Calculated properties

Compound & Space group & Case & Functional & Computed VBM–CBM gap [eV] & experiment \\
\hline
ZnSiN$_{2}$ & P3m1, No. 156 & at 3 GPa & GLLB-SC & 1.82 & - \\
Mg3InGaO6 & R3m & -4.5% uniaxial strain along [0001], other dimensions held & r2SCAN & 2.60 & - \\
intermetallic Cu$_{2}$Zn & I4/mmm, No. 139 & - & PBEsol & 0.00 & - \\
BeTeO$_{4}$ & I$\bar{4}$, No. 82 & shear strain of +5.4% between the [100] and [001] directions & HSE06@PBE & 4.67 & - \\
Ge$_{2}$NF & Aem2, No. 39 & at 1.5 GPa & PBE0@PBE & 1.68 & - \\
ferroelectric orthorhombic ZrO$_{2}$ & - & - & PBE0@PBE & 6.63 & ZrO2 (phase not stated): band gap 5.8 eV (gate oxide) \\
rubidium thallium scandium chloride Rb$_{2}$TlScCl$_{6}$ & Fm$\bar{3}$m, No. 225 & - & HSE06 & 4.40 & - \\
Mg2GeBr6 & - & sheet & PBEsol & 3.04 & - \\
ordered GaSe$_{0.75}$S$_{0.25}$ & P3m1, No. 156 & +2% uniaxial strain parallel to [1$\bar{1}$00] & PBE+D3 & 0.70 & - \\
Cr$_{2}$CN & R$\bar{3}$m, No. 166 & ferromagnetic (11$\bar{2}$0) sheets with alternating magnetization & PBE & 0.00 & - \\
SnGe$_{3}$Si$_{2}$N$_{8}$ & Pm, No. 6 & - & HSE06@PBE & 3.40 & - \\
Ca2AlTaO6 & I4/m & at 4 GPa & HSE06@PBE & 6.04 & - \\